Simulation summary

compound  space group  case  theory  remark  quadrupole coupling eQVzz/h of ³³S [MHz]  net spin on the atom (in its Voronoi cell) [electrons]
diamond cubic Si  Fd-3m  S on Si's site next to a vacancy of Si, charge -1, spin 1/2, about Cs symmetry, nucleus: S with 3 Si at 2.31 Å, part of the defect, 3.76 Å from the atom with the most spin  r2SCAN on HSE06 geometries  sensitive to the k-mesh  23.2  0.006